formula  space group  case  functional  remark  result
NbAl3  Pmm2  -  rSCAN  -  density of states within about 0.2 eV of the Fermi energy 0.348 states/eV per atom; avg. Fermi velocity vF 4.046 10⁵ m/s
Ni₃Co₂  Cmmm  -  PBEsol  -  density of states within about 0.2 eV of the Fermi energy 1.238 states/eV per atom; spin polarization P close to the Fermi level -73.10 %; maximum local spin moment 1.737 Bohr magnetons
V₇Ag  I4/mmm  -  PBEsol  -  density of states within about 0.2 eV of the Fermi energy 1.052 states/eV per atom
Mg₄CuGa  I422  +0.8% biaxial strain parallel to (110)  r2SCAN  -  density of states within about 0.2 eV of the Fermi energy 0.333 states/eV per atom; mean in-plane stress σ∥ (positive = tensile) 0.894 GPa
CaCrO2  P4/mmm  -  SCAN  not the ground state  density of states within about 0.2 eV of the Fermi energy 0.201 states/eV per atom; avg. Fermi velocity vF 4.184 10⁵ m/s; spin polarization P close to the Fermi level 16.95 %; maximum local spin moment 3.033 Bohr magnetons
tetragonal Cu₃AsS₄  -  P = 1.5 GPa  revTPSS  -  density of states within about 0.2 eV of the Fermi energy 0.073 states/eV per atom
Pb₇Bi₂  P3̄1m  -1.6% biaxial strain parallel to (0001)  r²SCAN+SOC  doubtful: the k-mesh, or the interpolation on it, may be too coarse  density of states within about 0.2 eV of the Fermi energy 0.656 states/eV per atom; E(ε) − E(0) 3.127 meV atom⁻¹; mean in-plane stress σ∥ (positive = tensile) -0.853 GPa
SrCd₄Ge₃  P4/mmm  -  HSE12s+SOC  -  density of states within about 0.2 eV of the Fermi energy 0.163 states/eV per atom